First-principles data

a free-standing (110) film of 6 cation layers cut from rutile (P42/mnm) GeO2, 2×1 cell, bare, doped with 2 Y for Ge and 1 O vacancy per 36 Å² cell, dopants in the outermost cation layer by PBEsol on r2SCAN+rVV10 geometries (remark: not checked against measurements) → solution energy (taking up bixbyite Y2O3 and giving off rutile GeO2) -0.005 eV per Y, change in vacuum-level offset upon doping (face nearer the dopants minus far face) -0.55 eV
low quartz (SiO2), P(Si)-H(i), net spin 0 μB at charge +2 and 1 μB at charge +1 by HSE06 hybrid DFT (remark: it has rearranged away from the named sites; one charge is never the lowest (negative U); the pair isn't bound at some charges; from an extrapolated curve; such values missed their lab check) → relaxation energy in charge state +1, from the equilibrium geometry of charge state +2 4.72 eV
Pbcn-phase HfO2 with La substituting 12.5% of the cations, compensated by O vacancies at 3.12% of O sites, clamped to the polar phase's (001) plane at -2% biaxial strain, in its own lowest orientation, one quasi-random Hf28La4O62 cell by DFT (PBEsol) (remark: not checked against measurements; the polar phase is strongly distorted) → energy difference from the polar Pca2_1 film, E − E_film(Pca2_1) 24.1 meV per formula unit
H-terminated Si(100)-(2×1) (one H per dimer atom), etch step (*Si)2(*SiH)Si• + Cl2(g) → (*Si)2(*SiH)SiCl + Cl(g) (the dangling bond taking Cl from Cl2), 1.18 nm² cell by r2SCAN+rVV10 (remark: its k-points omit Γ, so the gap may be too wide) → highest occupied level of the slab relative to the vacuum level before reaction -5.11 eV, lowest unoccupied level of the slab relative to the vacuum level before reaction -3.98 eV
hexagonal 2H-WS2 (P63/mmc) with S sites 2.08% occupied by Te (7.7×10²⁰ dopants/cm³), bulk layered crystal, periodic array of neutral dopants, at the undoped r2SCAN+rVV10 lattice, no spin-orbit coupling by TASK on r2SCAN+rVV10 geometries (remark: not checked against measurements) → computed host bandgap before doping 1.374 eV, computed occupied–unoccupied gap of the doped cell on the sampled k-grid 1.299 eV
monoclinic HfO2 (space group P21/c, #14), La(Hf)-Sn(Hf), charge 0, spin 1/2, about C1 symmetry, nucleus: Sn with 6 O at 2.00 to 2.13 Å, part of the defect, 2.79 Å from the atom with the most spin by PBEsol on HSE06 geometries → local spin population from Voronoi analysis -0.003 electrons
reaction Ta((CH3)3CN)* → Ta* + (CH3)3CN* on Al-terminated Al3Ta(110) precovered with 17.2 Al per nm², 1.4 nm² cell by optB88-vdW//rev-vdW-DF2 (remark: the same calculation in rev-vdW-DF2 missed its lab check on clean surfaces' barriers; the barrier may be far too high, as the path may not begin at the reactant's lowest pose; the surface itself rearranges; a lower path, on which other bonds change too, may exist; the clean surface was searched harder than the layer; only an estimate, as no saddle converged) → change in apparent activation energy relative to the clean surface, both measured from the gas phase 0.77 eV
bare (100)-oriented germanium surface with asymmetric dimers in a primitive (2×2) pattern, surface Ge atom (bonded to 3 Ge, and to Cl of the adsorbate; 0.6 Å below the adsorbate-free surface's top heavy atom) beside intact adsorbed TiCl4, coverage 0.78 per nm² by r2SCAN on r2SCAN+rVV10 geometries → ground-state QTAIM charge of Ge 0.26 e, Ge Bader charge (core-hole state, incl. hole charge) 0.04 e
gaseous AlH(SiMe3), name: hydrido(trimethylsilyl)aluminium by binary-encounter-Bethe (BEB) theory on G0W0 levels//ωB97X-D3(BJ) (remark: not checked against measurements) → peak position of the electron-impact ionization cross section 60 eV
α-Al2O3 (space group R-3c), Cl on O's site next to Zr on Al's site, charge 0, spin 1, about C1 symmetry by HSE06 hybrid DFT (remark: the ground state is unsure) → N↑ − N↓ summed over all Al atoms 0.10 electrons, N↑ − N↓ summed over all Cl atoms 0.13 electrons, N↑ − N↓ summed over all O atoms 0.49 electrons, N↑ − N↓ summed over all Zr atoms 1.28 electrons
clean Ru(0001), band of the symmetric W-F stretch of F bonded to W (one mode per cell) at the reacting site before the step WF4* → WF3* + F* (earlier: WF6 dissociates at its bond to F, then the fragment gives F to the face), 1.0 nm² cell by rev-vdW-DF2 → bond length averaged over the stretching bonds 1.858 Å
Cu3Al (space group Pmmn, #59), isolated [001] wire in vacuum, 0.74 nm in diameter,, with the a axis shorter than b, 16 atoms per repeat, as Al4Cu12 by RPBE on rescaled r2SCAN geometries (remark: not checked against measurements) → energy per atom relative to the bulk crystal at 0 K 0.607 eV/atom, excess energy per unit nominal surface area at 0 K 1.43 J/m^2
reaction SiH3CH3* → CH3* + SiH3* on Si-terminated PtSi(011) (axes b < a < c) precovered with 17.7 Pt per nm², 1.58 nm² cell by optB88-vdW//rev-vdW-DF2 (remark: the same calculation in rev-vdW-DF2 missed its lab check on clean surfaces' barriers; an adsorbed state may be short-lived; it may split as it lands; only an estimate, as no saddle converged) → barrier height from the adsorbed reactant to the transition state 0.74 eV
the aqueous cleavage of the Ge-Si bond of Ge(SiH3)(OH)2-SiH3 (a cluster model of SiGe) by OH⁻, 6 further explicit waters, etchant at 1 mol/L, associative path by r2SCAN-D4/SMD//B3LYP-D4 (remark: this method missed its lab check) → G(product complex) − G(separated reactants) at 25 °C -29.9 kJ/mol
amorphous Ga-Zn mixed oxide with a molar Ga-to-Zn ratio of 1:1, O atom (bonded to 2 Ga and 1 Zn; 3.47 Å from the defect) at interstitial H (charge +1; as a hydroxyl; nearest metals Ga at 2.4 Å, Zn at 2.6 Å, Ga at 2.7 Å, Zn at 2.9 Å and Ga at 3.1 Å) by r2SCAN meta-GGA (remark: not checked against measurements; a learned potential made the glass; without the cell's charged background, about 0.2 eV higher per unit of positive charge; with the core hole its sign may differ) → initial-state O 1s core-level binding energy shift relative to the O average in the defect-free film -0.48 eV, initial-state oxygen 1s core-electron binding energy minus that of the same atom without the defect 0.04 eV
H2O on Al/Cu-terminated θ-CuAl2(101) by r2SCAN+rVV10//rev-vdW-DF2 (remark: the same calculation in rev-vdW-DF2 missed its lab check) → binding energy to the surface (negative if bound) -0.66 eV
Ti2AlC (space group P63/mmc, #194), bound P–vacancy pair, with the vacancy on the Al site,, P next to 6 Ti and 6 Al by r2SCAN meta-GGA (remark: not checked against measurements) → binding energy of interstitial phosphorus to the vacancy excluding ZPE (positive for attraction) 3.33 eV, E_bind(P_i–vacancy) incl. ZPE (attraction positive) 3.36 eV
bixbyite In2O3, Hf(In)-N(O), charge 0, on the In site with 6 O at 2.13 to 2.23 Å, atom: N with 1 Hf at 2.07 Å and 3 In at 2.13 to 2.20 Å, part of the defect by r2SCAN ΔSCF (remark: such values missed their lab check) → N 1s BE shift referenced to the nitrogen-on-oxygen defect with charge -1 0.42 eV, initial-state term of ΔEB(N 1s) (reference: N on the O site, defect charge -1) 0.29 eV, final-state contribution to the N 1s core-level shift relative to N on the O site in charge state -1 0.13 eV
ordered Hf0.5Zr0.5O2 (space group Pc, #7), Mg(Hf)-H(i), net spin 1 μB at charge 0 and 0 μB at charge -1, in a metastable form at charge -1 by r2SCAN meta-GGA (remark: one charge is never the lowest (negative U); such values missed their lab check) → effective phonon frequency ħΩ for charge state 0 in the 0/-1 configuration coordinate diagram 30 meV, relaxation energy in charge state -1, from the equilibrium geometry of charge state 0 1.18 eV, HR factor, q = -1, starting at the q = 0 geometry 26, effective phonon frequency ħΩ for charge state -1 in the 0/-1 configuration coordinate diagram 39 meV, emission linewidth at 0 K for electron capture by the 0 charge state 0.58 eV
zinc-blende GaSb, Si(Sb)-Te(Sb), charge 0, Cs symmetry, local vibrational mode: the 3rd highest of 3 by PBEsol at r2SCAN's lattice → harmonic wavenumber for a supercell of 64 lattice sites with single-k-point sampling 329 cm-1
am-InGaZnO4, Ga atom (bonded to 4 O; 2.90 Å from the defect) at an O vacancy with one H 2.7 Å away (charge -1; as H on metal; the missing O was bonded to 1 In and 2 Zn; the metals nearest to the vacant site are Zn at 1.2 Å, Zn at 1.8 Å, In at 2.3 Å, Ga at 2.9 Å and Ga at 2.9 Å) by r2SCAN meta-GGA (remark: such values missed their lab check; a learned potential made the glass; metals trap two of the electrons, and in HSE06 such forms are almost never as stable as charge +1) → ⁷¹Ga C_Q 13.6 MHz, EFG asymmetry parameter η 0.29
gas-phase ion-pair formation e⁻ + MoCl(NCMe)2 → Mo(NCMe)2⁺ (rearranged) + Cl⁻ + e⁻, NCMe: acetonitrile by ωB97M-V//ωB97X-D3(BJ) (remark: not checked against measurements) → Eth (thermochemical, 0 K) 6.15 eV
reaction H2* + Cl* → HCl* + H* on Ir(111) precovered with 7.8 Cl per nm², 1.03 nm² cell by r2SCAN+rVV10//rev-vdW-DF2 (remark: not checked against measurements; the search may have missed a lower arrangement of the layer) → reaction energy with each species adsorbed separately -0.01 eV
wurtzite ZnO (space group P63mc), Tc on Zn's site, charge +1, spin 2, about Cs symmetry, nucleus: Zn with 4 O at 1.95 to 1.96 Å, 3.41 Å from the atom with the most spin, mean of 2 alike by DD-PBE0 on HSE06 geometries (remark: the isotropic part lacks core polarization) → ⁶⁷Zn Fermi contact parameter a 2.95 MHz, b(⁶⁷Zn) (hyperfine convention A∥ = a + 2b) 0.25 MHz
4H-SiC (space group P63mc, #186), As(Si)-F(C), 4H polytype, charge +1, spin 1/2, on the hexagonal site of Si and the quasi-cubic site of C, about C1 symmetry, nucleus: As with 3 C at 1.96 to 2.00 Å, part of the defect, 3.16 Å from the atom with the most spin by HSE06 hybrid DFT → ⁷⁵As nuclear quadrupole coupling constant -173 MHz, EFG asymmetry parameter η 0.10, local spin population from Voronoi analysis 0.067 electrons, l = 0 projected spin population in the atom's PAW sphere 0.032 electrons, p-orbital spin population in the atom's PAW sphere 0.018 electrons, d-projected spin magnetization within the atom's PAW sphere 0.002 electrons
zinc-blende GaAs (space group F-43m, #216), C(As)-V(As), net spin 1 μB at charge -1 and 0 μB at charge -2 by HSE06 hybrid DFT (remark: one charge is never the lowest (negative U); the pair isn't bound at some charges; such energies were too low in their lab check) → vertical absorption energy for exciting an electron from the defect at charge -2 to the conduction band 0.90 eV, vertical optical emission energy, defect to valence band, charge -2 before capture 0.45 eV
cristobalite-like GeSe2 (space group I-42d, #122), Mo(Ge) center by DD-RSH-CAM (remark: a charge may not be stable) → q_min (lowest stable charge state) -3 e
TaSi2 (space group P6222), Cl trapped at a vacancy of Ta, Cl next to 5 Si and 1 Ta, including the vacancy's formation, Cl taken from Cl2 gas, removed Ta referred to the pure element by r2SCAN+rVV10 on rescaled r2SCAN geometries (remark: not checked against measurements) → solution energy without ZPE correction 5.76 eV, energy of dissolution (r2SCAN ZPVE included) 5.79 eV
w-AlN, O(N)-Ti(Al), charge 0, spin 1, about Cs symmetry, nucleus: Al with 4 N at 1.85 to 1.90 Å, 3.19 Å from the atom with the most spin by DD-PBE0 on HSE06 geometries → ²⁷Al quadrupolar coupling constant -4.03 MHz, local spin population from Voronoi analysis 0.013 electrons
h-BN, V(B) center, net spin 1 μB at charge -2 and 0 μB at charge -3, in a metastable form at charge -3 by DD-r2SCAN + one-dimensional multiphonon theory with HSE06 coupling (remark: an unsure charge correction; the repulsion is overstated; such values missed their lab check badly, and real capture can be far faster) → direct multiphonon electron capture cross-section at 300 K, charge state -2 2.1e-24 cm²
amorphous Ga-Zn mixed oxide with a molar Ga-to-Zn ratio of 1:5, O atom (of a hydroxyl; neighbours Zn at 1.94 Å (which has 4 O), Zn at 2.08 Å (4 O), Zn at 2.12 Å (4 O); H at 0.967 Å; 0.97 Å from the defect) at interstitial H (charge +1; as a hydroxyl; nearest metals Zn at 2.4 Å, Zn at 2.6 Å, Zn at 2.6 Å, Zn at 2.6 Å and Zn at 2.7 Å), 1 eV broadening, energy scale calibrated to ZnO's measured peak by r2SCAN with half a core hole (remark: such values missed their lab check; a learned potential made the glass) → oxygen K-edge photoabsorption onset (defined by σ reaching 0.25 Mb) 533.76 eV, centroid energy of the O K-edge absorption spectrum between 528 and 548 eV 540.21 eV, position of the 1st of 2 absorption peaks at the O K edge 538.1 eV, O K-edge photoabsorption peak location (no. 2 of 2) 545.0 eV
single O atom inserted into amorphous Ir45Ta55, in one cell, at the highest saddle of the easiest endless path, with nearby atoms Ta 1.96, Ta 2.00, Ta 2.01, Ir 2.19 Å away, without zero-point energy by RPBE on rescaled r2SCAN geometries (remark: not checked against measurements; the glass itself settled at a site, which makes this unsure; a most stable site has a host atom moved to another place, and a lower one may have been missed; for H in metallic glasses such barriers are mostly above the measured ones; a learned potential made the glass) → diffusivity activation energy (Ea) 2.44 eV